cubic Dy2O3, boron at the dysprosium position, Wyckoff 8a site, 6-fold coordinated by O, mean neighbour distance 2.28 Å
functional: HSE06
remark: this charge state isn't settled
shortest B–O bond length, q = +4: 1.39 Å
B off-site displacement, q = +4: 1.13 Å
shortest B–O bond length, q = +3: 1.39 Å
B off-site displacement, q = +3: 1.18 Å
shortest B–O bond length, q = +1: 1.39 Å
B off-site displacement, q = +1: 1.20 Å

ordered Hf0.5Zr0.5O2 in P21, B_{O} center, chemically ordered alloy, host site 2a with 2 Zr/1 Hf/1 O coordination, d_avg = 2.21 Å
functional: r2SCAN
shortest B–O bond length, q = +2: 1.46 Å
B off-site displacement, q = +2: 1.37 Å
shortest B–O bond length, q = +1: 1.49 Å
B off-site displacement, q = +1: 1.27 Å
shortest B–O bond length, q = 0: 1.50 Å
B off-site displacement, q = 0: 0.97 Å